At the HSE06 level, the (100) facet of Co₃Pt₃Ni₂ in Immm (3.6 Å slab) shows a net moment of 1.24 μB/atom.